| formula | case | functional | remark | common logarithm of the net per-site reaction rate in s⁻¹ at 150 °C, competition from other reactions ignored | common logarithm of the net per-site reaction rate in s⁻¹ at 250 °C, competition from other reactions ignored | common logarithm of the net per-site reaction rate in s⁻¹ at 350 °C, competition from other reactions ignored |
|---|---|---|---|---|---|---|
| methylated amorphous SiO2 as a model for SiOCH, with 2.8 Si–CH3 nm⁻² and 1.4 OH nm⁻² | reaction Ru(dmbd)(CO)3 → Ru(dmbd)(CO)2* + CO (Ru(dmbd)(CO)3 = tricarbonyl(2,3-dimethylbutadiene)ruthenium) at a full inhibitor layer of (dimethylamino)trimethylsilane (bound by SiMe3(NMe2) + H* → SiC3H9* + C2H7N; 0.7 per nm²), 1.45 nm² cell, gas at 10 Pa | transition-state theory on r2SCAN+rVV10 | not checked against measurements; a product has no bond to the surface, and might desorb; from a constrained structure, not a true saddle; one patch of a glass that a learned potential made; the slab may have a lower form; with estimated vibrations | -17.5 | -14.5 | -12.4 |
| bare Ru(0001) | reaction Ru(chd)(CO)3 → C9H7O3Ru* + H* (by C-H scission; Ru(chd)(CO)3 = tricarbonyl(1,3-cyclohexadiene)ruthenium) at a full inhibitor layer of ethanol (bound by EtOH → C2H5O* + ½ H2; 5.7 per nm²), 1.57 nm² cell, gas at 10 Pa | transition-state theory on optB88-vdW//r2SCAN+rVV10 | not checked against measurements; an unconfirmed saddle; no path to this product was searched; the inhibitors move aside, over an unknown barrier; with estimated vibrations | -17.6 | -15.0 | -13.2 |